- the reactant complex of the gas-phase protolysis In(NH2)2Cl + NH3 → In(NH2)3 + HCl, singlet: ωB97X-D3(BJ) r(H–Cl) for the bond made in the reaction 3.10 Å, Mayer bond order of the H–Cl bond formed in the reaction 0.00